Sc2Pd3Sn2 (R3m), (11-20) surface, 9.1 Å film; HISS (remark: doubtful: it includes the strain energy of another functional's geometry); E_surf: 1.34 J/m2
Hf2NbGe (P4/mmm), (110) surface, 9.8 Å film; r²SCAN; E_surf: 1.78 J/m2
TiSn3S8 (P3m1), P substituting for S (site 6 of 8), 1 in 24; HSE06+D3(BJ) (remark: doubtful: the k-mesh, or the interpolation on it, may be too coarse); computed widest gap in the density of states around EF: 1.149 eV; total spin moment per cell: 0.000 μB; maximum atom-resolved spin moment: 0.000 μB
Ta2W3Mo4 (P-3m1, No. 164), iron dopant on a molybdenum site (next to 1 Mo, 3 Ta and 4 W), on 1 of 16 sublattice sites; r²SCAN (remark: doubtful); total spin moment per cell: 2.077 μB
Cd2Hg2ZnS5 (Cm), neutral Cd vacancy (site 1 of 2), 50-atom cell; r²SCAN; average outward relaxation of the first-neighbor shell around the defect: -0.175 Å; largest displacement of a host atom: 0.217 Å
CoO8Cl2 (R-3), sheet, 2 layers; r2SCAN+rVV10; orientationally averaged effective hole mass (harmonic average): 4.896 m_0; maximum atom-resolved spin moment: 2.660 μB
BaGa3Si (I4mm), neutral Ba interstitial, 45-atom cell, from the pure elements; r2SCAN+SOC (remark: doubtful: it includes the strain energy of another functional's geometry); defect formation energy: 4.02 eV
PdNb2S4Se2 (C2/m, No. 12), ultrathin sheet, 2-layer; r2SCAN+D3(BJ)-ATM; WF: 5.44 eV
BaGeP2 (I-42d), neutral Ge-on-P antisite, 32-atom cell, from the pure elements; r²SCAN; defect formation energy: 1.46 eV
WTiO4 (P21212, No. 18); PBEsol; mean atomic volume: 10.7 Å^3/atom
Y4PdGa12 (Im-3m, No. 229), neutral gallium antisite on the yttrium site, 34 atoms per supercell, pure elements as reference; PBEsol (remark: doubtful); defect formation energy: 3.40 eV
Cs2ZrBr5I (I4mm, No. 107), rubidium dopant on a cesium site, on 1 of 8 sublattice sites; r2SCAN+D3(BJ)-ATM; computed widest gap in the density of states around EF: 2.587 eV; computed energy gap between occupied and unoccupied states: 2.587 eV
Mg2LaPt(010) surface (Cmcm, No. 63), 5.2 Å thick film; r2SCAN+SOC; WF: 2.71 eV
Ni8Sb (I4/mmm, No. 139), neutral nickel vacancy (next to 11 Ni and 1 Sb), 27-atom host supercell, Ni-rich regime; LDA (remark: doubtful: it includes the strain energy of another functional's geometry); defect formation energy: 1.74 eV
Zr3In2Al (P4/mmm); AM05; computed VBM–CBM gap: 0.00 eV
Li2MnSnSe4 (I-4, No. 82), neutral interstitial selenium, supercell of 32 atoms; DD-r2SCANH; computed widest gap in the density of states around EF: 1.937 eV; computed energy gap between occupied and unoccupied states: 1.937 eV; total spin moment per cell: 0.000 μB; maximum atom-resolved spin moment: 4.531 μB [measured: undoped Li2MnSnSe4 (orthorhombic): band gap 2.03 eV]
Ta3Te4(0001) surface (P63/m, No. 176), 7.1 Å thick film; r²SCAN; electronic DOS in a window of about ±0.2 eV centered on the Fermi energy: 0.517 states/eV per atom
YAl3O6(001) surface (C2/c, No. 15), 10.2 Å thick film; r2SCAN+D3(BJ)-ATM; electron affinity (EA): 2.07 eV
C3N (Cmmm, No. 65), phosphorus dopant on a carbon site (site 2 of 2), on 1 of 24 sublattice sites; rVV10 (remark: doubtful); substitution energy: 3.64 eV
kotulskite (PdTe) (P63/mmc), (10-10) surface, 14.4 Å film; PBEsol; electronic DOS in a window of about ±0.2 eV centered on the Fermi energy: 0.477 states/eV per atom
In4N2PAs (Cm, No. 8); SOGGA11; electronic DOS in a window of about ±0.4 eV centered on the Fermi energy: 0.103 states/eV per atom
monoclinic LaVO4, rhodium dopant on a vanadium site, on 1 of 4 sublattice sites; HSE06; length of lattice vector a: 6.744 Å; b-axis lattice constant: 7.297 Å; c: 8.325 Å; average distance from the dopant site to its 4 nearest neighbors: 1.821 Å; ΔV_atom/V_atom: 0.973 %
HfCr2Al5 (C2/m), Y substituting for Hf, 1 in 4; vdW-DF2; electronic DOS in a window of about ±0.4 eV centered on the Fermi energy: 0.743 states/eV per atom; spin polarization ratio near the Fermi energy: 22.84 %; total spin moment per cell: 19.97 μB; maximum atom-resolved spin moment: 2.691 μB
Sr6SeTe5 (C2/m, No. 12); HSE06; mean atomic volume: 36.4 Å^3/atom
Cd4MgHgZn2Te8 (Imm2); HSE06; mean atomic volume: 33.5 Å^3/atom
Pt3CuAl2 (P4/mmm, No. 123), zinc dopant on a copper site, on 1 of 4 sublattice sites; r2SCAN+SOC; electronic DOS in a window of about ±0.4 eV centered on the Fermi energy: 0.298 states/eV per atom
La6NSe3S2 (C2/m, No. 12), neutral lanthanum vacancy (site 1 of 2), 36 atoms per supercell, pure elements as reference; LDA (remark: doubtful: it includes the strain energy of another functional's geometry); defect formation energy: 3.01 eV
WPt9In2 (P4/mmm, No. 123), neutral platinum vacancy (site 2 of 4), supercell of 24 atoms; PBEsol; electronic DOS in a window of about ±0.4 eV centered on the Fermi energy: 0.517 states/eV per atom
MgZrCo4 (F-43m, No. 216), neutral cobalt vacancy, supercell of 24 atoms; HSE06; electronic DOS in a window of about ±0.4 eV centered on the Fermi energy: 0.312 states/eV per atom; spin polarization ratio near the Fermi energy: 21.28 %; maximum atom-resolved spin moment: 1.920 μB
FePt2Au (R-3m, No. 166); HSE12s (remark: doubtful: the run may have ended in a false, metastable or unconverged electronic or spin state); electronic DOS in a window of about ±0.2 eV centered on the Fermi energy: 0.476 states/eV per atom; spin polarization ratio near the Fermi energy: -46.34 %; maximum atom-resolved spin moment: 3.738 μB
V15Rh (Pm-3m), W substituting for V (site 4 of 4), 1 in 30; PBEsol; electronic DOS in a window of about ±0.4 eV centered on the Fermi energy: 1.352 states/eV per atom
Pd4S (P-421c, No. 114); r²SCAN; electronic DOS in a window of about ±0.4 eV centered on the Fermi energy: 0.570 states/eV per atom; G_VRH: 40.13 GPa; Hill Young's modulus EH: 111.0 GPa; C11: 230.2 GPa; C12: 119.6 GPa; C13: 130.1 GPa